Nb self-diffusion along the Σ3 (111)[1-10] symmetric tilt grain boundary in bcc Nb / DFT (PBEsol) (remark: the same calculation in r2SCAN missed its lab check; the interface's composition is only metastable; a lower structure of the clean boundary exists) / migration activation energy of Nb monovacancies along [1-10]: 0.29 eV / migration activation energy of Nb monovacancies along [11-2]: 0.29 eV / E<sub>m</sub> of the Nb self-interstitial along [1-10]: 1.11 eV / E<sub>m</sub> of the Nb self-interstitial along [11-2]: 1.11 eV
amorphous InGaZnO<sub>4</sub> quenched at 3 K/ps, O atom (bonded to 2 Ga and 2 Zn; to 1 Ga and 2 Zn without the defect; 3.17 Å from the defect) at an O vacancy holding one H (charge -1; as H on metal; the missing O was bonded to 2 In and 2 Zn; nearest metals In at 1.7 Å, Zn at 1.9 Å, In at 2.1 Å, Zn at 2.4 Å and Ga at 3.4 Å) / HSE06 on r²SCAN geometries (remark: such values missed their lab check; a learned potential made the glass; it may ionize in a larger cell; metals trap two of the electrons, and in HSE06 such forms are almost never as stable as charge +1) / ¹⁷O quadrupolar coupling constant C_Q: 1.97 MHz
bare W(110), C atom (bonded to 3 H and C) of intact adsorbed EtI, coverage 0.88 per nm² / RPBE ΔSCF on r²SCAN+rVV10 geometries (remark: its lab check passed, but had no case like this; at best metastable, as a reacted form is lower) / C 1s binding energy (referenced to the Fermi level, calibrated to one measured line): 284.92 eV
α-Al<sub>2</sub>O<sub>3</sub> [R-3c, no. 167], complex of an O monovacancy and a Hf substitutional on Al (V<sub>O</sub>–Hf<sub>Al</sub>), charge -2, spin 1/2, about C1 symmetry, nucleus: Al with 5 O at 1.85 to 2.13 Å, 2.59 Å from the atom with the most spin / r²SCAN on HSE06 geometries (remark: the isotropic part lacks core polarization) / ²⁷Al isotropic hyperfine coupling constant: 60.8 MHz / b(²⁷Al) = (A<sub>∥</sub> − A<sub>iso</sub>)/2: 7.36 MHz
amorphous InGaZnO_x (In/Ga/Zn molar ratio 4/1/1), In atom (bonded to 6 O at 2.06 to 2.24 Å), defect-free, melt-quenched sample 6 / LAK on r²SCAN geometries (remark: such values missed their lab check, which had only other elements; a learned potential made the glass) / ¹¹⁵In nuclear quadrupole coupling constant (C_Q): -183 MHz
α-quartz SiO2 [P3221], Ga on Si's site next to interstitial Cu, charge +1, spin 1/2, about C1 symmetry, nucleus: O with 2 Si at 1.63 to 1.64 Å, 2.67 Å from the atom with the most spin / DD-PBE0 on HSE06 geometries / isotropic ¹⁷O hyperfine constant A<sub>iso</sub>: -7.91 MHz / ¹⁷O dipolar hyperfine coupling T (A∥ = a<sub>iso</sub> + 2T): -1.77 MHz / C<sub>Q</sub>(¹⁷O): -5.09 MHz / net spin within the atom's Voronoi cell: 0.008 electrons
aqueous reaction Si(NH<sub>2</sub>)<sub>2</sub>(OH)-NH<sub>2</sub> + H<sub>2</sub>F<sub>3</sub>⁻ (Si–N scission, SiN_x cluster model), explicit solvation by 3 further H2O, 1 mol dm⁻³ etchant, by an associative mechanism / DLPNO-CCSD(T)/CBS//B3LYP-D4 plus ωB97M-V/SMD solvation (remark: this method missed its lab check) / free energy of the pre-reaction complex with respect to the isolated reactants at 25 °C: 4.7 kJ/mol / G<sub>rel</sub> of the 1st TS (forming Si–F bond, 25 °C, zero at separated reactants): 16.3 kJ/mol / Gibbs energy change from the separated reactants to the first intermediate (adduct) at 25 °C: -46.9 kJ/mol / ΔG of the second intermediate vs. separated reactants (adduct, 25 °C): -45.0 kJ/mol / Gibbs free energy of TS2 (Si–N bond cleavage) relative to the separated reactants at 25 °C: -27.6 kJ/mol / relative Gibbs energy of the post-reaction complex (25 °C, separated reactants as zero): -102.5 kJ/mol
CF adsorbed on Ru(0001) already carrying 9.8 O adatoms per square nanometre, surface cell area 1.02 nm² / rev-vdW-DF2 (remark: this method missed its lab check on clean surfaces) / E<sub>f</sub> [CH<sub>4</sub>(g)/HF(g)/H<sub>2</sub>(g) reference]: 1.73 eV / change in adsorption energy relative to the clean surface (positive = weaker binding): 0.69 eV
EtSH adsorbed on fluorinated anatase TiO2(001), with 4.7 terminal F per nm², intact molecule, surface coverage 0.78 nm^-2 / r²SCAN+rVV10 (remark: not checked against measurements; the real surface's reconstruction is left out) / adsorption energy (negative if bound): -0.97 eV
the gas-phase abstraction Ru(cymene)(chd) + CH3 → Ru(cyclo[C(CH(CH2)(CH3))CHCHC(CH3)CHCH])(chd) + CH4, chd: 1,3-cyclohexadiene, cymene: p-cymene / ωB97X-D3(BJ) / entropy of reaction at 298 K and 1 bar: 0.2 J/(mol K) / zero-point vibrational energy contribution to the heat of reaction: 0.2 kJ/mol
surface reaction SiCl<sub>3</sub>I_ads → SiCl<sub>2</sub>I_ads + Cl_ads on tetragonal MoSi<sub>2</sub>(110) terminated by both Mo and Si atoms / RPBE//rev-vdW-DF2 (remark: the barrier may be too low, as DFT didn't follow the whole path) / activation barrier relative to the adsorbed reactant: 0.31 eV / E<sub>a</sub>,app (from the gas-phase reactant): -0.45 eV
reaction of H<sub>3</sub>O⁺(aq) with the SiCN model cluster SiF<sub>3</sub>-N(CH<sub>3</sub>)SiH<sub>3</sub> that hydrolyzes the Si–N bond, explicit solvation by 3 further H2O, 1 mol dm⁻³ etchant, by an associative mechanism / ωB97M-V/SMD//B3LYP-D4 (remark: this method missed its lab check; no saddle was found, so a constrained structure stands in for it) / G<sub>rel</sub> of the 1st TS (forming Si–O bond, 25 °C, zero at separated reactants): 58.0 kJ/mol / TS4 Gibbs energy ΔG referenced to the separate reactants at 25 °C (Si–N bond rupture): 24.6 kJ/mol
cubic hafnium carbide (HfC) [Fm-3m, no. 225], Fe substitutional on C (Fe<sub>C</sub>) / optB86b-vdW on r²SCAN geometries (remark: not checked against measurements) / dissolution energy of Fe with bulk Fe and diamond as reference states: 5.75 eV
Al7BN8 [Cm], Ce on B's site, an ordered alloy / DD-RSH-CAM (remark: not checked against measurements) / ZPL (e⁻ capture at q = +1): 3.12 eV / relaxation energy E<sub>rel</sub> (electron capture, initial charge +1): 0.92 eV / mean phonon energy ħω for electron capture at q = +1: 89 meV / lower bound on the electron–phonon coupling strength (Huang–Rhys S) for electron capture at defect charge +1: 10.4 / classical energy barrier to non-radiative electron capture by the defect in charge state +1: 1.31 eV / peak photon energy emitted if electron capture by the +1 charge state is radiative: 2.20 eV
amorphous GaZnO_x (Ga/Zn = 5/1), O atom (bonded to 2 Ga and 1 Zn; 2.93 Å from the defect) at two interstitial H from a split H2 (charge 0; as one H on metal and a hydroxyl; the metals nearest to either H are Ga at 1.6 Å, Ga at 2.4 Å, Ga at 2.5 Å, Zn at 2.8 Å and Ga at 3.0 Å) / HSE06 on r²SCAN geometries (remark: such values missed their lab check; a learned potential made the glass) / ¹⁷O quadrupolar coupling constant C_Q: 4.46 MHz
amorphous Zr2Al2O7, reaction Al-O + H2 → Al-H + H-O of one molecule with one Al-O bond, at one 1.81 Å bond picked for a low transition state, with the attacked Al bonded to 5 O, and the leaving O to 1 Al and 2 Zr at angles of 101° and 125° to the bond / PBE0-D3(BJ) on r²SCAN+rVV10 geometries (remark: barely checked against measurements; a learned potential made the glass; other bonds change too; probably about 0.2 eV too low, to judge by coupled cluster on molecules; the search is unsure in glasses with a metal; the attacked bond doesn't fully break) / ΔE‡ (relative to the separated gas molecule and glass): 1.28 eV / barrier to reaction from the molecule's energetically most favourable state beside the bond: 0.82 eV
hafnium zirconium oxide (HfZrO<sub>4</sub>) [Pc, no. 7], complex of an O monovacancy and a Ga substitutional on Hf (V<sub>O</sub>–Ga<sub>Hf</sub>), 2Hf+1Zr-coordinated O site (mean 2.11 Å), net spin polarization 1 μB in the 0 charge state and 0 μB in the -1 charge state / DFT (r2SCAN) (remark: one charge is never the lowest (negative U); this method missed its lab check) / acceptor ionization energy (0/-): 2.56 eV / (0/-) defect level below the bottom of the conduction band: 1.90 eV
orthorhombic molybdenum nitride (MoN) [Pnma, no. 62], P in an interstitial position (P<sub>i</sub>), competing low-energy geometry, P_N plus the kicked-out N in an off-lattice position, P coordination: 6 Mo + 7 N, d(P–nearest ideal N site) = 0.07 Å / PBEsol on rescaled r²SCAN geometries (remark: not checked against measurements; the small cell strains the interstitial, raising its energy) / relative energy E<sub>rel</sub> with respect to the site most favoured by r2SCAN (P with 6 Mo and 7 N neighbours, host N pushed off its lattice site, no zero-point correction): 0.40 eV
monoclinic HfO<sub>2</sub> [P2<sub>1</sub>/c, no. 14], complex of a native O interstitial and a Sn substitutional on Hf (O<sub>i</sub>–Sn<sub>Hf</sub>), charge -1, spin 1/2, about C1 symmetry, nucleus: Hf with 8 O at 2.05 to 2.33 Å, 2.18 Å from the atom with the most spin / DD-PBE0 on HSE06 geometries (remark: this charge is never the stable one) / net spin within the atom's Voronoi cell: -0.012 electrons
gas-phase reaction Nb(OH)F4 + H2O → Nb(OH)2F3 + HF / PBE0-D3(BJ)//ωB97X-D3(BJ) (remark: the same calculation in ωB97M-V missed its lab check on activation energies; the saddle lies below the separated products) / enthalpy of the singlet transition state relative to the separated reactants at 298 K: 3.2 kJ/mol
amorphous In-Ga-Zn oxide (In:Ga:Zn = 3:1:1), In atom (bonded to 5 O; 2.79 Å from the defect) at an O vacancy with one H 2.7 Å away (charge -1; as H on metal; the missing O was bonded to 4 In; the metals nearest to the vacant site are In at 1.9 Å, In at 2.3 Å, In at 2.6 Å, In at 2.7 Å and In at 2.8 Å) / HSE06 on r²SCAN geometries (remark: such values missed their lab check, which had only other elements; a learned potential made the glass; it may ionize in a larger cell; metals trap two of the electrons, and in HSE06 such forms are almost never as stable as charge +1) / ¹¹⁵In nuclear quadrupole coupling constant (C_Q): -233 MHz
ZrCl4 adsorbed on bare TiC(100), coverage 0.82 per nm², intact / r²SCAN+rVV10 / adsorbate charge state from Bader charge analysis (net charge, electron gain negative): -0.52 e / work function change upon adsorption: 0.53 eV
gas-phase dissociative electron attachment e⁻ + SeMePh → SeMe + Ph⁻ / B2GP-PLYP-D3(BJ)//ωB97X-D3(BJ) (remark: not checked against measurements) / 0 K thermochemical threshold energy: 2.12 eV
MoH(O)<sub>2</sub>Cl + AlH<sub>3</sub> → MoH<sub>2</sub>(O)<sub>2</sub> + AlH<sub>2</sub>Cl (gas-phase ligand exchange) / PBE0-D3(BJ)//ωB97X-D3(BJ) (remark: not checked against measurements) / enthalpy of reaction at 298 K: -10.3 kJ/mol
pristine Cu(111), band of the symmetric Cu-O stretch of O bonded to three Cu (mixed with the antisymmetric Ru-O stretch of O bonded to three Cu and Ru; one mode per cell) at the reacting site after the step RuO4 → RuO3* + O*, cell area 0.9 nm² / r²SCAN+rVV10 (remark: such values missed their lab check in r2SCAN+rVV10; the product may have lower forms) / harm. freq.: 533 1/cm
aqueous equilibrium [Bi(H<sub>2</sub>O)<sub>8</sub>]³⁺ + C<sub>10</sub>H<sub>12</sub>N<sub>2</sub>O<sub>8</sub>⁴⁻ ⇌ [Bi(C<sub>10</sub>H<sub>12</sub>N<sub>2</sub>O<sub>8</sub>)(H<sub>2</sub>O)<sub>2</sub>]⁻ + 6 H<sub>2</sub>O, ligand, in any protonation state: ethylenediaminetetraacetate / r²SCAN-D4/SMD//B3LYP-D4 with 12 explicit outer waters (remark: the same calculation in ωB97M-V/SMD missed its lab check; the method's mean absolute error on like measurements is 2.9 log units) / log10 of the stability constant at 25 °C: 40.8
orthorhombic rhodium silicide (RhSi) [Pnma, no. 62], Sc substitutional on Rh (Sc<sub>Rh</sub>) / optB86b-vdW on r²SCAN geometries (remark: not checked against measurements) / Sc impurity formation energy, referenced to bulk Sc and bulk Rh: 1.03 eV
hexagonal La<sub>2</sub>O<sub>3</sub>, Sc substitutional on La (Sc<sub>La</sub>), charge 0, atom: O with 1 Sc at 2.02 Å and 3 La at 2.38 Å, 2.0 Å from the defect / HSE06 ΔSCF on r²SCAN geometries (remark: such values missed their lab check) / oxygen 1s core-electron binding energy minus its value at the same site in the defect-free lattice: 0.45 eV / O 1s core-level binding energy shift relative to the average over O sites in the perfect crystal: 0.58 eV
O vacancy near the nitrided SiO<sub>2</sub>/4H-SiC interface (polar faces), 0.4 Å into the amorphous SiO2 from interface 1, the Si face, (0001), of 4H-SiC against nitrided SiO2, total charge 0, reaction: Si-Si + NH3 → Si-NH2 + H-Si / hybrid DFT (HSE06) (remark: one path at one site in one model; an end point may not be fully relaxed; may include a change elsewhere in the stack; more than one step, with one saddle converged; not checked against measurements) / apparent activation energy relative to the separated neutral site and gas-phase NH<sub>3</sub>: 0.89 eV
cubic Y2O3 [Ia-3], F on O's site next to F on O's site, charge +1, spin 1/2, about C1 symmetry, nucleus: O with 4 Y at 2.21 to 2.30 Å, 4.66 Å from the atom with the most spin / hybrid DFT (HSE06) (remark: this charge is never the stable one) / ¹⁷O principal hyperfine coupling constant (smallest in magnitude): -10.9 MHz / ¹⁷O principal hyperfine coupling constant (middle by magnitude): -11.2 MHz / ¹⁷O HFC principal value A<sub>ii</sub> (greatest in magnitude): -21.6 MHz / core-polarisation term of the isotropic ¹⁷O HFCC: 2.29 MHz
amorphous InGaO_x (In/Ga = 1/5), In atom (bonded to 5 O at 2.05 to 2.21 Å), defect-free, melt-quenched sample 8 / r²SCAN with semicore states (remark: such values missed their lab check, which had only other elements; a learned potential made the glass) / ¹¹⁵In nuclear quadrupole coupling constant (C_Q): 270 MHz
cubic ruthenium silicide (RuSi) [Pm-3m, no. 221], uniaxial tension along [111] superimposed on a constant hydrostatic tensile stress of 2 GPa, other stress components relaxed, stress and strain relative to the hydrostatic state / DFT (r2SCAN) (remark: past the first instability in r2SCAN) / Cauchy stress at 22.5% tensile strain: 20.3 GPa / Cauchy stress at 25% tensile strain: 20.3 GPa / Cauchy stress at 27.5% tensile strain: 20.1 GPa / Cauchy stress at 30% tensile strain: 19.9 GPa / Cauchy stress at 32.5% tensile strain: 19.7 GPa